VCr2Mn (I4/mmm), Cd substituting for Mn, 1 in 8 by HSE06 hybrid DFT → substitution energy 1.8 eV